Computed values

Calculations on the (001) face of Al2CoHf [Cmcm, no. 63] (d_slab = 6.6 Å) with HISS yield a calculated electronic band gap of 0.00 eV.

With hybrid DFT (HSE06), we obtain for CsRbBr2F2 [I4mm] a calculated electronic band gap of 3.80 eV.

Calculations on Zr2Nb2C3 [R-3m] with DFT (PBEsol) yield a calculated electronic band gap of 0.00 eV.

Calculations on the (11-20) face of In2Ag2MgSr [P-3m1, no. 164] (d_slab = 9.4 Å) with hybrid DFT (HSE06) yield a calculated electronic band gap of 0.00 eV.

With DFT (PBEsol), we obtain for Cu6Pt7NiCo2 [P1, no. 1] a calculated electronic band gap of 0.00 eV.

Calculations on CuPdV3 [I4mm, no. 107] with DFT (PBEsol) yield a calculated electronic band gap of 0.00 eV.

With hybrid DFT (HSE06), we obtain for the (101) surface of Pt2Ni3 [I4/mmm] (10.6 Å film) a calculated electronic band gap of 0.00 eV.

With HSE12s, we obtain for CsH2N [P2_1/m, no. 11] a calculated electronic band gap of 3.30 eV.

Calculations on the (100) face of RbFr4Br5 [Immm, no. 71] (d_slab = 10.2 Å) with optPBE-vdW yield a calculated electronic band gap of 3.23 eV.

Calculations on the (100) surface of Cd2STe [Pmn21] (8.7 Å film) with hybrid DFT (HSE06) yield a calculated electronic band gap of 2.40 eV.

Calculations on Sr5BaO6 [C2/m, no. 12] with SG4 yield a calculated electronic band gap of 2.86 eV.

With hybrid DFT (HSE06), we obtain for SnGa3Pd2Sc6 [I4mm, no. 107] a calculated electronic band gap of 0.00 eV.

Calculations on the (11-20) face of ZnO [R3m, no. 160] (d_slab = 4.8 Å) with HISS yield a calculated electronic band gap of 3.94 eV. Experimentally, bulk ZnO (hexagonal) has a band gap of 3.3 eV (298 K, direct, approximate).

With DD-r²SCANH, we obtain for Cs3InF4 [R3m] a calculated electronic band gap of 5.72 eV.

With v2-sregTM, we obtain for the (10-10) face of Pd2LaMgGe2 [P-3m1, no. 164] (d_slab = 3.7 Å) a calculated electronic band gap of 0.00 eV.

Calculations on the (10-10) face of C14 V2Zr (d_slab = 8.9 Å) with hybrid DFT (HSE06) yield a calculated electronic band gap of 0.00 eV. In experiments on bulk V2Zr (Fd-3m), the band gap is 0 eV (a metal, no gap).